Calculated properties

Formula & Symmetry & System & Theory & Remark & Isotropic ¹⁷⁷Hf hyperfine coupling a [MHz] & Axial ¹⁷⁷Hf hyperfine coupling b (A∥ = a + 2b) [MHz] \\
\hline
ordered Hf₀.₅Zr₀.₅O₂ & Pc, No. 7 & Al_Hf-Ti_Hf complex, polar orthorhombic phase, Hf and Zr in alternate (001) planes, charge -2, spin 1/2, about C1 symmetry, nucleus: Hf with 7 O at 2.01 to 2.32 Å, 3.77 Å from the atom with the most spin & HSE06 hybrid DFT & hardly checked against measurements for such a metal; the isotropic part lacks core polarization & 1.75 & 0.21 \\
ferroelectric orthorhombic HfO₂ & - & Sr_Hf-Y_Hf complex, charge 0, spin 1/2, about C1 symmetry, nucleus: Hf with 7 O at 2.06 to 2.20 Å, 2.12 Å from the atom with the most spin & r2SCAN on HSE06 geometries & a lower, rearranged state exists; the electron may be partly the host's own; the isotropic part lacks core polarization & -20.6 & 0.53 \\
α-quartz SiO₂ & P3₂21, No. 154 & Hf_Si-Hf_Si complex, charge -1, spin 1/2, about C1 symmetry, nucleus: Hf with 4 O at 1.93 to 1.96 Å, part of the defect, 3.04 Å from the atom with the most spin & r2SCAN on HSE06 geometries & hardly checked against measurements for such a metal; the orbital term is left out, and may be large; the isotropic part lacks core polarization & 181 & 15.1 \\